Simulation summary

1. AlCrZrC(11-20) surface (space group P-6m2), 4.6 Å thin film: r2SCAN meta-GGA N(E) within ~0.2 eV of EF 0.438 states/eV per atom, spin polarization ratio near the Fermi energy -2.34 %, largest atomic spin magnetic moment 0.640 Bohr magnetons
2. FeB4 (space group Pnnm), (001) surface, 6.0 Å film: r2SCAN meta-GGA N(E) within ~0.2 eV of EF 0.190 states/eV per atom, spin polarization ratio near the Fermi energy -17.46 %, largest atomic spin magnetic moment 1.109 Bohr magnetons
3. ZnRhHfSc(110) surface (space group P4mm), 4.6 Å thin film: r2SCAN+SOC N(E) within ~0.2 eV of EF 0.937 states/eV per atom
4. Zn2Pt3(10-11) surface (space group R-3m), 7.3 Å thin film: HSE06 hybrid DFT N(E) within ~0.2 eV of EF 0.404 states/eV per atom
5. BaNi2Ge (space group R-3m): DFT-LDA N(E) within ~0.2 eV of EF 0.799 states/eV per atom, mean Fermi speed 3.802 10⁵ m/s
6. AgPd2Ti2, film, in (100) orientation,, about 15 Å thick, orientation given in the ordered crystal's axes, with copper in place of the outermost palladium: DFT (PBEsol) N(E) within ~0.2 eV of EF 1.056 states/eV per atom, spin polarization ratio near the Fermi energy 9.28 %, largest atomic spin magnetic moment 0.806 Bohr magnetons
7. ordered InAs0.5Sb0.5 (space group C2/m): MS-PBEl N(E) within ~0.2 eV of EF 0.535 states/eV per atom
8. Al5V(10-10) surface (space group P6322), 4.2 Å thin film: HSE06 hybrid DFT N(E) within ~0.2 eV of EF 0.345 states/eV per atom, largest atomic spin magnetic moment 2.552 Bohr magnetons
9. AgMgBa (space group P4/nmm): r2SCAN+SOC N(E) within ~0.2 eV of EF 0.866 states/eV per atom
10. W3MoN4 (space group Pmn21), (010) surface, 11.4 Å film: HSE06 hybrid DFT N(E) within ~0.2 eV of EF 0.325 states/eV per atom
11. Ga2PdIrSr (space group P4/nmm): r2SCAN meta-GGA N(E) within ~0.2 eV of EF 0.477 states/eV per atom
12. ZnCuTi4(110) surface (space group P4/mmm), 10.3 Å thin film: optPBE-vdW N(E) within ~0.2 eV of EF 1.358 states/eV per atom
13. In2CuNi2, film, in (11-20) orientation,, about 8 Å thick, orientation given in the ordered crystal's axes, with aluminum in place of the outermost indium: HSE06 hybrid DFT (remark: doubtful) N(E) within ~0.2 eV of EF 0.404 states/eV per atom
14. Au2NiLa (space group Cmcm): HISS N(E) within ~0.2 eV of EF 0.370 states/eV per atom
15. Cu2Ni(10-10) surface (space group P-3m1), 10.8 Å thin film: DFT (PBEsol) N(E) within ~0.2 eV of EF 0.699 states/eV per atom
16. InCuAgSc(110) surface (space group F-43m), 6.9 Å thin film: HSE06 hybrid DFT N(E) within ~0.2 eV of EF 0.490 states/eV per atom
17. Al2NbZr3C2(11-20) surface (space group P3m1), 4.8 Å thin film: r2SCAN+D3(BJ) N(E) within ~0.2 eV of EF 0.650 states/eV per atom
18. AlCu2Ba(10-10) surface (space group R-3m), 12.3 Å thin film: HSE06 hybrid DFT (remark: doubtful) N(E) within ~0.2 eV of EF 0.408 states/eV per atom
19. Al3NiIr2Y3 (space group P-62m): HSE06 hybrid DFT N(E) within ~0.2 eV of EF 0.472 states/eV per atom
20. Co5Te6, (10-11) film, about 11 Å thick, with S for the outermost Te: DFT (PBEsol) N(E) within ~0.2 eV of EF 0.844 states/eV per atom
21. Sc4SbTe3(100) surface (space group I4/mmm), 11.6 Å thin film: HSE06 hybrid DFT N(E) within ~0.2 eV of EF 0.498 states/eV per atom
22. Al3PdSr(100) surface (space group I4mm), 13.0 Å thin film: optB88-vdW (remark: doubtful) N(E) within ~0.2 eV of EF 0.511 states/eV per atom
23. Sc3Ga4Ge2 (space group P-62m), (10-10) surface, 11.9 Å film: DFT (PBEsol) N(E) within ~0.2 eV of EF 0.559 states/eV per atom
24. MoW2Ge2Si4 (space group I4mm): rMS-RPBEl N(E) within ~0.2 eV of EF 0.104 states/eV per atom